When Mg2Si5N8 [#9] (for T = 300 K) is calculated with DFT-r2SCAN, the heat-carrier mean free path (median) is 170 nm, the median phonon group velocity (heat-carrying modes) is 5.6 km s⁻¹ and the median phonon lifetime (heat-carrying modes) is 20 ps. When Nd4N2Te3 [#62] (for T = 300 K) is calculated with r2SCAN+rVV10, the heat-carrier mean free path (median) is 13 nm, the median phonon group velocity (heat-carrying modes) is 1.8 km s⁻¹ and the median phonon lifetime (heat-carrying modes) is 7.3 ps. We ran DFT-r2SCAN on ScAgBaS3 [#11] (for T = 300 K) and found that its heat-carrier mean free path (median) is 33 nm, its median phonon group velocity (heat-carrying modes) is 2.4 km s⁻¹ and its median phonon lifetime (heat-carrying modes) is 15 ps. When triclinic NbRbO3 (for T = 300 K) is calculated with DFT-r2SCAN, the heat-carrier mean free path (median) is 1.5 nm, the median phonon group velocity (heat-carrying modes) is 1.8 km s⁻¹ and the median phonon lifetime (heat-carrying modes) is 0.97 ps.